First-principles data

With r2SCAN+rVV10, we obtain for a Cl atom (bonded to S, and to Hf of the surface) of intact adsorbed SOCl2 on HfO₂(1̄11) (monoclinic, hydroxylated, 2.3 terminal OH nm⁻² + 2.3 bridging OH nm⁻²) (coverage 0.76 per nm²) (remark: partly dissociated, with a bond stretched by over 18%; at best metastable, as a reacted form is lower) a bond length Cl-S of 2.33 Å, a bond length Cl-Hf (to the surface) of 2.68 Å and a height above the adsorbate-free surface's top heavy atom of 0.8 Å.